intermetallic ZrZnGa2 (#123) was studied in HSE, where its θ_D^el equals 407.2 K.